DFT results

According to DFT (PBEsol), Nb<sub>4</sub>Mn<sub>4</sub>Ni<sub>4</sub>Tl<sub>3</sub>Ga (P-43m) (on the lattice of Nb4Mn4Ni4Al3Ga) has an average nearest-neighbour interatomic distance of 2.514 Å and an average nearest-neighbor distance at the 8-coordinate Tl site of 2.597 Å.
At the HSE06 hybrid DFT level, Mg<sub>2</sub>PbCl<sub>6</sub> (P-31m) (+3% biaxial strain in the (0001) plane, other dimensions held) shows an average nearest-neighbour interatomic distance of 2.597 Å, a shortest bond length from Mg to its first coordination sphere of 2.549 Å and a longest Mg–neighbour distance in the first coordination sphere of 2.549 Å.
According to r2SCAN meta-GGA, InAl<sub>2</sub>BSb<sub>4</sub> (P-4m2) (on the lattice of InGa2BSb4) has an average nearest-neighbour interatomic distance of 2.573 Å and an average nearest-neighbor distance at the 4-coordinate Al site of 2.635 Å.
At the r2SCAN meta-GGA level, Ni<sub>9</sub>GeSb<sub>2</sub> (P4/mmm) (-3% uniaxial strain along [001], other dimensions held) shows an average nearest-neighbour interatomic distance of 2.512 Å, a shortest bond length from Sb to its first coordination sphere of 2.569 Å and a longest Sb–neighbour distance in the first coordination sphere of 2.580 Å.
At the r2SCAN meta-GGA level, Cs<sub>2</sub>ReF<sub>6</sub> (P-3m1) (+1.5% biaxial strain in the (0001) plane, other dimensions held) shows an average nearest-neighbour interatomic distance of 2.238 Å, a shortest bond length from F to its first coordination sphere of 1.978 Å and a longest F–neighbour distance in the first coordination sphere of 1.978 Å.
At the r2SCAN meta-GGA level, Rh<sub>3</sub>Mg<sub>2</sub>In (P4/mmm) (on the lattice of Rh3Zn2In) shows an average nearest-neighbour interatomic distance of 2.640 Å and an average nearest-neighbor distance at the 14-coordinate Mg site of 2.812 Å.
According to r2SCAN meta-GGA, KGaPbS4 (I-4) (on the lattice of KGaSnS4) has an average nearest-neighbour interatomic distance of 2.427 Å and an average nearest-neighbor distance at the 4-coordinate Pb site of 2.500 Å.
At the r2SCAN meta-GGA level, a 2D sheet of WReSe<sub>4</sub> shows an average nearest-neighbour interatomic distance of 2.514 Å, a thickness between the outermost atoms of 3.539 Å, a cell parameter a of 3.253 Å, a lattice parameter b of 5.801 Å and an average nearest-neighbor distance at the 6-coordinate W site of 2.554 Å.
According to r2SCAN meta-GGA, Sn<sub>3</sub>Cd<sub>3</sub>Se<sub>5</sub>Te (P4mm) (on the lattice of Sn3Ge3Se5Te) has an average nearest-neighbour interatomic distance of 2.853 Å and an average nearest-neighbor distance at the 6-coordinate Cd site of 2.956 Å.
According to r2SCAN meta-GGA, Ta<sub>2</sub>Ir<sub>2</sub>Al (P4/mbm) (on the lattice of Ta2Co2Al) has an average nearest-neighbour interatomic distance of 2.479 Å and an average nearest-neighbor distance at the 9-coordinate Ir site of 2.568 Å.
At the HSE06+D3 level, C2H4N2Te2 (P21/c) (on the lattice of C2H4N2Se2) shows an average nearest-neighbour interatomic distance of 1.248 Å and an avg. 1NN shell distance (Te site) of 2.002 Å.
At the rev-vdW-DF2 level, MnCr2O8 (P-3) (spins up-up-down) shows an average nearest-neighbour interatomic distance of 1.667 Å.
According to HSE06 hybrid DFT, α-Ga2O3 (R-3c) (+0.75% shear strain between [0001] and [11-20]) has an average nearest-neighbour interatomic distance of 1.924 Å, a shortest bond length from O to its first coordination sphere of 1.923 Å and a longest O–neighbour distance in the first coordination sphere of 2.088 Å.
According to r2SCAN meta-GGA, V<sub>2</sub>O<sub>5</sub> (Pbam) (+4.5% shear strain between [010] and [001]) has an average nearest-neighbour interatomic distance of 1.690 Å, a shortest bond length from O to its first coordination sphere of 1.631 Å and a longest O–neighbour distance in the first coordination sphere of 1.821 Å.
At the r2SCAN meta-GGA level, Ba<sub>4</sub>PtSI<sub>2</sub> (P2/m) (remark: doubtful) shows an average nearest-neighbour interatomic distance of 3.216 Å.
According to DFT (PBEsol), CuZnF5 (C2/m) (on the lattice of CuHgF5) has an average nearest-neighbour interatomic distance of 1.907 Å and an average nearest-neighbor distance at the 6-coordinate Zn site of 2.172 Å.